Simulation summary

Compound  Symmetry  System  Method  Remark  Calculated band gap Eg [eV]
Ag2BaY  P4/mmm, tetragonal  (110) surface plane, t_film = 10.6 Å  MS-PBEl  -  0.0
Mg2CdZnO4  I-42m  -  HSE06  -  3.0
In3Pt2Y2  C2/m, monoclinic  (001) surface plane, t_film = 13.6 Å  HSE06  -  0.0
BaVS3  C2221  (110) surface, 11.4 Å film  r²SCAN  -  0.6
IrPtSi  F-43m  -  vdW-DF  -  0.0
LaPTe  Pnma, orthorhombic  (010) surface plane, t_film = 6.0 Å  HSE06  -  0.0
Br3InSn  R-3, rhombohedral  (11-20) surface plane, t_film = 7.8 Å  HLE17  -  2.6
Ca2RhZn3  -  film, in (10-10) orientation,, thickness: approx. 9 Å, indexing: ordered cell  HSE06  -  0.0
AlNb2Ta  P4/mmm, tetragonal  -  PBEsol  -  0.0
Pd3Ge  Pnma  (010) surface, 11.6 Å film  HISS  -  0.0
FeGeHf  I4/mmm, tetragonal  (001) surface plane, t_film = 19.7 Å  r²SCAN  -  0.0
CaCo4Sn6  -  (001) film, about 9 Å thick (on the ordered crystal's own axes)  r²SCAN  -  0.0
HfN2OZr  I4mm, tetragonal  -  HSE06  -  2.9
Ba2HfTiS6  P4mm  -  HSE06  -  0.8
MnMoO6Sc2  R3, rhombohedral  -  LDA  doubtful  0.0
N3ScTi2  Immm, orthorhombic  (010) surface plane, t_film = 4.3 Å  LDA  -  0.0